Simulation summary

formula; space group; case; functional; isotropic ¹⁴N hyperfine coupling a [MHz]; axial ¹⁴N hyperfine coupling b (A∥ = a + 2b) [MHz]; quadrupole coupling eQVzz/h of ¹⁴N [MHz]; field-gradient asymmetry η; net spin on the atom (in its Voronoi cell) [electrons]; net s spin on the atom (in its PAW sphere) [electrons]
wurtzite aluminum nitride; P6_3mc; Li–Sc defect pair (Li_{Al}–Sc_{Al}), charge +1, spin 3/2, about Cs symmetry, nucleus: N with 2 Al at 1.86 Å, 1 Li at 1.99 Å and 1 Sc at 2.03 Å, 3.28 Å from the atom with the most spin; HSE; 6.42; 3.03; 1.72; 0.78; 0.261; 0.010
hexagonal gallium nitride; -; Ge–vacancy defect pair (Ge_{Ga}–V_{N}), charge +1, spin 1/2, about C3v symmetry, nucleus: N with 1 Ge at 1.92 Å and 3 Ga at 1.97 Å, 1.92 Å from the atom with the most spin, mean of 3 alike; HSE; 23.6; 3.32; 0.96; 0.08; 0.067; 0.008